{"formula": "Hf0.5Zr0.5O2:Ga (Pca2₁, 6.25% cation-site substitution, 1.56% of O sites vacant for charge balance)", "case": "stress-free boundary conditions, one quasirandom Hf15Zr15Ga2O63 simulation cell, whole-cell polarization switching that swaps polar and spacer layers", "xc": "r2SCAN meta-GGA", "remark": "not checked against measurements", "ferroelectric switching barrier [meV per formula unit]": 41.3, "energy of the switched state relative to the initial state, with the dopant sites unchanged [meV per formula unit]": 20.6, "half the switched polarization along c [μC cm⁻²]": 42.9}
{"formula": "polar orthorhombic (Pca21) HfO2 with Sn on 3.12% of the cation sites and uncompensated vacancies on 1.56% of the O sites", "case": "stress-free, one quasi-random Hf31SnO63 cell, uniform polarization reversal through the tetragonal structure", "xc": "r2SCAN meta-GGA", "remark": "not checked against measurements", "ferroelectric switching barrier [meV per formula unit]": 74.0, "energy of the switched state relative to the initial state, with the dopant sites unchanged [meV per formula unit]": 28.9, "half the switched polarization along c [μC cm⁻²]": 47.9}